Simulation summary

Compound  Space group  Theory  Magnetic moment [μ_B/atom]
PbHfO3  R3c  r²SCAN  0.00